Simulation summary

TmMgAg in P-62m | DFT-PBE | cell volume per atom 23 Å³ per atom
monoclinic MgS4 in C2 | r²SCAN+rVV10 | cell volume per atom 23 Å³ per atom
cubic ThSbI in F-43m | r²SCAN+rVV10 | cell volume per atom 36 Å³ per atom
cubic CsLiMoO4 in F-43m | r²SCAN+rVV10 | cell volume per atom 22 Å³ per atom
tetragonal PCl5 in I4/m | r²SCAN+D4 | cell volume per atom 25 Å³ per atom
monoclinic Ag5Ni2Sb2O10 in C2/m | DFT-r2SCAN | cell volume per atom 14 Å³ per atom
trigonal Li7Y3Ag2P6 in P31m | DFT-r2SCAN | cell volume per atom 17 Å³ per atom
monoclinic K3NiF6 in P21/c | r²SCAN+U | cell volume per atom 16 Å³ per atom